DFT results

## hydroxylated α-cristobalite SiO2(101) (single silanols, 4.9 OH/nm²), C atom (in C8H20HfN2; bonded to 2 H, N and C; C-N 1.47 Å, C-C 1.53 Å; one of 3 alike) of the adsorbed product of the step O-Hf(NEt2)3* + H → O-Hf(NEt2)2* + HNEt2 (earlier: Hf(NEt2)4 binds at O-H and loses NEt2 as HNEt2), adsorbate coverage of 0.61 per nm²
HSE06 ΔSCF on r2SCAN+rVV10 geometries results
remark: its lab check passed, but had no case like this; the product may have lower forms
core-level C 1s binding energy (from the vacuum level of the adsorbate-free surface, calibrated to one measured line): 290.51 eV